DFT results

compound, case, theory, remark, indium-115 quadrupolar coupling C_Q [MHz]
reduced-density amorphous InGaZnO4 (ρ = 5.53 g cm⁻³), "In atom (bonded to 4 O; 3.34 Å from the defect) at interstitial H (charge -1; as a hydroxyl; nearest metals Zn at 2.4 Å, Zn at 2.5 Å, Zn at 2.7 Å, In at 3.2 Å and Ga at 3.3 Å)", LAK on r2SCAN geometries, "such values missed their lab check, which had only other elements; a learned potential made the glass; it may ionize in a larger cell; metals trap two of the electrons, and in HSE06 such forms are almost never as stable as charge +1; includes a lasting rearrangement of the glass", -279